DFT results

TlBi (No. 221); DFT (r2SCAN); hyperbolic bandwidth 0.00 eV; C*ab 8; CIELAB lightness 87; CIELAB a* -7; b* (yellowness/blueness) 5; minimum ħω_p over polarizations 8.36 eV
GaSb (No. 119); r2SCAN+rVV10; hyperbolic bandwidth 0.00 eV; C*ab 1; CIELAB lightness 90; CIELAB a* -1; b* (yellowness/blueness) 0.00; minimum ħω_p over polarizations 8.47 eV
Y2InGe2 (No. 127); DFT (r2SCAN); hyperbolic bandwidth 0.00 eV; C*ab 6; CIELAB lightness 77; CIELAB a* 6; minimum ħω_p over polarizations 3.44 eV; quasi-static Q_LSPR (−ε1/ε2) at 250 nm 0.57
Pd5Cd4Si (P4/mmm); DFT (r2SCAN); hyperbolic bandwidth 0.00 eV; C*ab 13; CIELAB lightness 81; CIELAB a* 3; b* (yellowness/blueness) 13; minimum ħω_p over polarizations 5.81 eV
SrPdCd2 (Cmcm); DFT (r2SCAN); hyperbolic bandwidth 0.00 eV; C*ab 13; CIELAB lightness 84; CIELAB a* 4; b* (yellowness/blueness) 12; minimum ħω_p over polarizations 3.60 eV
KBi2Te4 (No. 123); DFT (r2SCAN); hyperbolic bandwidth 1.59 eV; C*ab 3; CIELAB lightness 87; CIELAB a* -1; b* (yellowness/blueness) 3; minimum ħω_p over polarizations 1.56 eV
antiperovskite SrPt3P; r2SCAN+rVV10; hyperbolic bandwidth 0.00 eV; C*ab 3; CIELAB lightness 79; CIELAB a* -3; b* (yellowness/blueness) 2; minimum ħω_p over polarizations 3.46 eV
CoSbSe (Pmn21); r2SCAN+rVV10; hyperbolic bandwidth 0.00 eV; C*ab 1; CIELAB lightness 76; CIELAB a* 1; b* (yellowness/blueness) 0.00; solar absorption efficiency of a flat surface 52 %
Pb5Zn8S8 (P3m1); DFT (r2SCAN); hyperbolic bandwidth 0.21 eV; C*ab 5; CIELAB lightness 72; CIELAB a* 1; b* (yellowness/blueness) 5; minimum ħω_p over polarizations 0.00 eV
Ca2AuIn (P4/mmm); DFT (r2SCAN); hyperbolic bandwidth 0.00 eV; C*ab 12; CIELAB lightness 79; CIELAB a* 5; b* (yellowness/blueness) 11; minimum ħω_p over polarizations 4.83 eV
BaNiGe (Pnma); DFT (r2SCAN); hyperbolic bandwidth 0.00 eV; C*ab 7; CIELAB lightness 71; CIELAB a* 0.00; b* (yellowness/blueness) 7; minimum ħω_p over polarizations 1.34 eV
NaPdSb (No. 216); DFT (r2SCAN); hyperbolic bandwidth 0.00 eV; C*ab 46; CIELAB lightness 87; CIELAB a* -2; b* (yellowness/blueness) 46; minimum ħω_p over polarizations 6.30 eV
MoCoB (No. 62); DFT (r2SCAN); hyperbolic bandwidth 0.00 eV; C*ab 4; CIELAB lightness 82; CIELAB a* 1; b* (yellowness/blueness) 4; solar absorption efficiency of a flat surface 38 %
Th4SbTe3 (No. 221); DFT (r2SCAN); hyperbolic bandwidth 0.00 eV; C*ab 11; CIELAB lightness 62; CIELAB a* 10; b* (yellowness/blueness) 3; minimum ħω_p over polarizations 4.88 eV
SrRh2B2 (Fddd); DFT (r2SCAN); hyperbolic bandwidth 0.01 eV; C*ab 3; CIELAB lightness 75; CIELAB a* -2; b* (yellowness/blueness) 2; minimum ħω_p over polarizations 1.78 eV
Sr2AlSn5 (P4/mmm); DFT (r2SCAN); hyperbolic bandwidth 0.00 eV; C*ab 0.00; CIELAB lightness 92; CIELAB a* 0.00; b* (yellowness/blueness) 0.00; minimum ħω_p over polarizations 6.00 eV
CaBi2 (No. 63); DFT (r2SCAN); hyperbolic bandwidth 0.55 eV; C*ab 5; CIELAB lightness 79; CIELAB a* 5; b* (yellowness/blueness) 0.00; minimum ħω_p over polarizations 1.75 eV
In3SbTe2 (I4/mmm); r2SCAN+rVV10; hyperbolic bandwidth 0.00 eV; C*ab 4; CIELAB lightness 80; CIELAB a* -3; b* (yellowness/blueness) -3; minimum ħω_p over polarizations 4.93 eV
LuTe (No. 194); r2SCAN+rVV10; hyperbolic bandwidth 0.00 eV; C*ab 26; CIELAB lightness 73; CIELAB a* 7; b* (yellowness/blueness) 25; minimum ħω_p over polarizations 2.65 eV
MgIr3Si7 (No. 167); DFT (r2SCAN); hyperbolic bandwidth 0.00 eV; C*ab 1; CIELAB lightness 71; CIELAB a* 0.00; b* (yellowness/blueness) -1; minimum ħω_p over polarizations 2.79 eV
HfPdSb (No. 62); DFT (r2SCAN); hyperbolic bandwidth 0.00 eV; C*ab 2; CIELAB lightness 74; CIELAB a* 1; b* (yellowness/blueness) 2; minimum ħω_p over polarizations 2.10 eV
Mg6PdCu2 (No. 139); DFT (r2SCAN); hyperbolic bandwidth 0.00 eV; C*ab 2; CIELAB lightness 91; CIELAB a* -1; b* (yellowness/blueness) 1; minimum ħω_p over polarizations 7.02 eV
L11 PtCu (R-3m); r2SCAN+rVV10; hyperbolic bandwidth 0.00 eV; C*ab 4; CIELAB lightness 84; CIELAB a* 0.00; b* (yellowness/blueness) 4; minimum ħω_p over polarizations 5.18 eV
Rh2InSn2 (No. 164); DFT (r2SCAN); hyperbolic bandwidth 0.00 eV; C*ab 3; CIELAB lightness 76; CIELAB a* 1; b* (yellowness/blueness) 2; minimum ħω_p over polarizations 3.59 eV